DFT results

In2Cs3I7 (space group I4/mmm) / r2SCAN+rVV10 / T_vis of a 10 nm film 89 % / width of the photon-energy range with hyperbolic dispersion 0.51 eV / average interband ε₂ between 800 and 2500 nm 0.77
Hf2ZrRh (space group P4/mmm) / DFT (r2SCAN) / ΔHf -0.46 eV atom⁻¹
Tl2CsHCl4 (space group Fmm2) / r2SCAN+rVV10 / E_hull 83 meV per atom / cohesion energy 2.93 eV atom⁻¹ / ρ 4.84 g/cm³ / energy of formation including the spin-orbit interaction -1.250 eV atom⁻¹
AlPt2Mg3Y3 (space group P-62m) / DFT (r2SCAN) / Fermi-level DOS projected onto Y 4d orbitals (per eV per Y atom) 1.06 / Fermi-level DOS projected onto Pt 5d orbitals (per eV per Pt atom) 0.19 / Fermi-level DOS projected onto Al 3p orbitals (per eV per Al atom) 0.79
BaCa2MgSe4 (space group Cmcm) / r2SCAN+rVV10 / magnitude of the Ca quadrupole coupling constant 1.06 MHz / highest-frequency Ca NQR line 0.225 MHz / Vzz(Mg) -0.119 ×10²¹ V/m² / η of the EFG at Mg 0.99 / magnitude of the Mg quadrupole coupling constant 0.573 MHz / highest-frequency Mg NQR line 0.152 MHz
Zn2Co2La3 (space group C2/m) / DFT (r2SCAN) / C11 84.7 GPa / C12 42.0 GPa / C13 39.0 GPa / C22 74.5 GPa / C23 43.9 GPa / C33 71.9 GPa
NaFeF3 (space group Pnma) / r2SCAN+U / bulk modulus B 71 GPa
RbLiCd2Cl6 (space group C2/c) / r2SCAN+rVV10 / Vzz(Rb) -3.72 ×10²¹ V/m² / η of the EFG at Rb 0.83 / magnitude of the Rb quadrupole coupling constant 12.0 MHz / highest-frequency Rb NQR line 6.66 MHz / Vzz(Li) -0.048 ×10²¹ V/m² / η of the EFG at Li 0.61